When the orthorhombic Cs2PbO3(311) surface [Cmcm, #63] is calculated with r2SCAN, the E_surf is 0.4 J m-2.

We ran r2SCAN on the trigonal SrIr2O6(10-11) surface [P-31m, #162] and found that its E_surf is 0.9 J m-2.